First-principles data

boron nitride (BN) (#216), vacancy-vacancy pair (V_B–V_N), charge +2, spin 1, about C3v symmetry, nucleus: B with 4 N at 1.52 to 1.58 Å, 1.52 Å from the atom with the most spin, mean of 6 alike; PBEsol on HSE06 geometries; isotropic component of the boron-11 hyperfine interaction: -5.22 MHz; ¹¹B anisotropic hyperfine constant b (A∥ = a + 2b): 1.35 MHz; Voronoi spin population of the atom: 0.004 electrons